Computed values

Crystal; Symmetry; Case; Method; Remark; Result
trigonal Sn2Si3C4Ge; P3m1, #156; phosphorus substituting for carbon (PC) (next to 3 Si and 1 Sn), substitution level 1/16; DFT (PBE); -; density of states within about 0.4 eV of the Fermi level 0.114 states/eV per atom
rhombohedral ScAlAs2; R-3m, #166; germanium substituting for aluminum (GeAl), substitution level 1/7; DFT (PBE); -; density of states within about 0.4 eV of the Fermi level 0.237 states/eV per atom
orthorhombic Ta3Ge4Si2; C222, #21; -; LDA (VWN); -; density of states within about 0.4 eV of the Fermi level 0.320 states/eV per atom
hexagonal ordered Ta0.5Nb0.5N; P-6m2, #187; -; DFT (PBE); -; density of states within about 0.4 eV of the Fermi level 0.086 states/eV per atom
tetragonal V2MnFe; P4/mmm, #123; -; r2SCAN meta-GGA; doubtful; "density of states within about 0.4 eV of the Fermi level 0.533 states/eV per atom; spin polarisation near the Fermi level 25.96 %; largest spin moment on one atom 2.962 μB"
orthorhombic RuZnB4; Pmm2, #25; neutral hydrogen in an interstitial position (H_i), 24 atoms per supercell; DFT-LDA; -; density of states within about 0.4 eV of the Fermi level 0.323 states/eV per atom
rhombohedral WSiC2; R3m, #160; vanadium substituting for tungsten, substitution level 1/7; AM05; -; density of states within about 0.4 eV of the Fermi level 0.403 states/eV per atom
tetragonal CoNiSi4; P4/mmm, #123; neutral nickel vacancy (VNi), 24 atoms per supercell; DFT (PBEsol); -; density of states within about 0.4 eV of the Fermi level 0.239 states/eV per atom
orthorhombic ordered TiSi0.75Ge0.25; Fmmm, #69; arsenic substituting for silicon (AsSi) (next to 2 Ge, 2 Si and 8 Ti), with 16.7% arsenic; AM05; -; density of states within about 0.4 eV of the Fermi level 0.647 states/eV per atom
tetragonal Zr2CuSe4; I41/amd, #141; neutral zirconium vacancy (VZr), 28 atoms per supercell; DFT (PBE); -; density of states within about 0.4 eV of the Fermi level 0.202 states/eV per atom
tetragonal SrCo2P2; I4/mmm, #139; neutral cobalt vacancy (VCo), 25 atoms per supercell; DFT (PBEsol); doubtful: the average over energy may be far from the value at the Fermi level itself, and can even change the other way; density of states within about 0.4 eV of the Fermi level 0.687 states/eV per atom
tetragonal Sr5Si3; I4/mcm, #140; -; optB88-vdW; -; density of states within about 0.4 eV of the Fermi level 0.455 states/eV per atom
NbWO4; P-6m2; Ta substituting for Nb, 1 in 4; vdW-DF-cx; -; density of states within about 0.4 eV of the Fermi level 0.328 states/eV per atom
orthorhombic Nb2W3; Fmmm, #69; neutral tungsten vacancy (VW) (8-fold site), 35 atoms per supercell; r2SCAN+D3(BJ)-ATM; -; density of states within about 0.4 eV of the Fermi level 0.615 states/eV per atom
ε-Ti2N; P42/mnm; neutral H interstitial, 24-atom cell; revPBE; -; density of states within about 0.4 eV of the Fermi level 0.493 states/eV per atom
tetragonal Cu3Au5; I4/mmm, #139; neutral nitrogen in an interstitial position (N_i), 32 atoms per supercell; DFT (PBEsol); -; density of states within about 0.4 eV of the Fermi level 0.312 states/eV per atom
hexagonal LaRu3GeSi; P-6c2, #188; arsenic substituting for germanium (AsGe), with 25% arsenic; r2SCAN meta-GGA; doubtful: the cell's symmetry or starting geometry may have kept it from a lower structure; density of states within about 0.4 eV of the Fermi level 0.769 states/eV per atom
tetragonal TiCuAl4; I-4m2, #119; neutral copper vacancy (VCu), 24 atoms per supercell; DFT-LDA; -; density of states within about 0.4 eV of the Fermi level 0.412 states/eV per atom
tetragonal Mo2RuCo; P4/mmm, #123; -; DFT (PBEsol); -; density of states within about 0.4 eV of the Fermi level 0.922 states/eV per atom
triclinic Hf2CN; P-1, #2; titanium substituting for hafnium (TiHf) (next to 2 C and 4 N), substitution level 1/16; DFT (PBEsol); -; density of states within about 0.4 eV of the Fermi level 0.237 states/eV per atom
MnP-type NiSi; Pnma; -; TPSS; -; density of states within about 0.4 eV of the Fermi level 0.264 states/eV per atom
La5Sn3; P63/mcm; -; DFT-LDA; -; density of states within about 0.4 eV of the Fermi level 1.028 states/eV per atom
hexagonal Ge; P63/mmc, #194; silver at a substitutional site (AgGe) (site 1 of 2), substitution level 1/36; r2SCAN meta-GGA; -; density of states within about 0.4 eV of the Fermi level 0.432 states/eV per atom
WSTe; P3m1; As substituting for Te (site 1 of 4), 1 in 12; PBE+D3(BJ); doubtful; density of states within about 0.4 eV of the Fermi level 0.180 states/eV per atom